Task: estimate the SOGGA result for neutral Se on the Te site (next to 3 W) in WMoSe$_{2}$Te$_{2}$ in No. 25 (24-site supercell, all Δμ = 0 relative to the elemental phases) (remark: doubtful: it includes the strain energy of another functional's geometry).
Answer: defect formation enthalpy ΔH$_{f}$ -0.61 eV

Q: What does PBEsol give for a neutral Cs-site vacancy in vacancy-ordered double perovskite cesium tellurium bromide (36-site supercell, all Δμ = 0 relative to the elemental phases) (remark: doubtful: the cell's symmetry or starting geometry may have kept it from a lower structure)?
A: The defect formation enthalpy ΔH$_{f}$ is 4.65 eV.

Task: estimate the r2SCAN result for a neutral Ge-site vacancy (site 1 of 6) in Sn$_{4}$Ge$_{3}$ in No. 1 (supercell size: 28 atoms, chemical potential limit: Sn-rich) (remark: doubtful: a label or description may not fit the structure that was computed).
Answer: defect formation enthalpy ΔH$_{f}$ 1.55 eV

Q: What does r²SCAN+rVV10 give for a neutral Cu-on-Si antisite (next to 2 Cu, 4 Hf, 1 Si and 2 Ti) in Hf2TiCu4Si4 in C2/m (33-atom cell, from the pure elements) (remark: doubtful: it includes the strain energy of another functional's geometry)?
A: The defect formation enthalpy ΔH$_{f}$ is 0.96 eV.

Task: estimate the r²SCAN+SOC result for the neutral H interstitial in La$_{3}$IrAu in No. 63 (30-site supercell, all Δμ = 0 relative to the elemental phases) (remark: doubtful: it includes the strain energy of another functional's geometry).
Answer: defect formation enthalpy ΔH$_{f}$ -0.84 eV

Q: What does SevenNet-l3i5 (machine-learned potential) give for a neutral Sc-site vacancy (site 2 of 2) in ScAuSi in No. 187 (24-site supercell, all Δμ = 0 relative to the elemental phases)?
A: The defect formation enthalpy ΔH$_{f}$ is 2.00 eV.

Task: estimate the r2SCAN result for the neutral O interstitial in TiCu$_{2}$Ge in No. 123 (32-site supercell, all Δμ = 0 relative to the elemental phases).
Answer: defect formation enthalpy ΔH$_{f}$ -3.17 eV

Task: estimate the N12 result for neutral Rh on the Sn site in RhPtPdSn in No. 47 (32-site supercell, all Δμ = 0 relative to the elemental phases) (remark: doubtful: it includes the strain energy of another functional's geometry).
Answer: defect formation enthalpy ΔH$_{f}$ 2.72 eV

Q: What does PBEsol give for neutral Si on the Ge site (site 2 of 8) in SnGe$_{4}$Si in No. 6 (24-site supercell, all Δμ = 0 relative to the elemental phases)?
A: The defect formation enthalpy ΔH$_{f}$ is 0.04 eV.

Task: estimate the r²SCAN+SOC result for a neutral P-site vacancy (site 1 of 6) in TaNb$_{7}$As$_{2}$P$_{6}$ in No. 8 (32-site supercell, all Δμ = 0 relative to the elemental phases) (remark: doubtful: it includes the strain energy of another functional's geometry).
Answer: defect formation enthalpy ΔH$_{f}$ 4.44 eV

Task: estimate the r2SCAN result for a neutral Cd vacancy in spinel CdIn2Se4 in Fd-3m (28-atom cell, from the pure elements).
Answer: defect formation enthalpy ΔH$_{f}$ 3.47 eV

Q: What does r²SCAN+D3(BJ) give for a neutral Sn-on-S antisite (site 3 of 3) in Sn4S3Se4Te in Pm (24-atom cell, from the pure elements)?
A: The defect formation enthalpy ΔH$_{f}$ is 1.84 eV.

Q: What does r²SCAN+D3(BJ) give for a neutral O-site vacancy (2-fold site) in K$_{2}$Pb$_{2}$Ge$_{2}$O$_{7}$ in No. 147 (26-site supercell, all Δμ = 0 relative to the elemental phases) (remark: doubtful: it includes the strain energy of another functional's geometry)?
A: The defect formation enthalpy ΔH$_{f}$ is 3.79 eV.

Task: estimate the r2SCAN result for a neutral Bi-site vacancy in KCu$_{2}$BiCl$_{6}$ in No. 148 (40-site supercell, all Δμ = 0 relative to the elemental phases).
Answer: defect formation enthalpy ΔH$_{f}$ 1.63 eV

Task: estimate the PBEsol result for the neutral Se self-interstitial in LiH$_{3}$Se$_{2}$O$_{6}$ in No. 1 (72-site supercell, all Δμ = 0 relative to the elemental phases) (remark: doubtful: it relaxed to a cell whose proportions differ from the given one's by over 8%).
Answer: defect formation enthalpy ΔH$_{f}$ 2.48 eV

Task: estimate the r²SCAN+D3(BJ)-ATM result for a neutral Sb-site vacancy (next to 2 Al, 2 Ga and 4 Sb) in Ga$_{3}$AlN$_{2}$Sb$_{2}$ in No. 1 (32-site supercell, all Δμ = 0 relative to the elemental phases) (remark: doubtful: it includes the strain energy of another functional's geometry).
Answer: defect formation enthalpy ΔH$_{f}$ 0.93 eV